InAlTeS2 (Cm, no. 8) / MACE-MPA-0+D3(BJ) (machine-learned potential) / incompressibility: 37 GPa
NiAs-type aluminum phosphide / MS-PBEl (remark: doubtful) / DOS near EF (about ±0.4 eV): 0.178 states/eV per atom